trigonal Mn₃Te₂Se₄ in P3m1 was studied in r²SCAN+rVV10, where its formation enthalpy equals -0.58 eV atom⁻¹.
orthorhombic KCrCl₃ in Pbam was studied in r²SCAN+U, where its formation enthalpy equals -1.71 eV atom⁻¹. Measurements on KCrCl3 (phase not stated) find a formation enthalpy of -203.7 kcal/mol.
Within r²SCANh, orthorhombic CsAgMnF₆ in Imma is found to have a formation enthalpy of -2.50 eV atom⁻¹.
TlCuMn2Te4 in Imma was studied in r²SCAN+rVV10, where its formation enthalpy equals -0.30 eV atom⁻¹.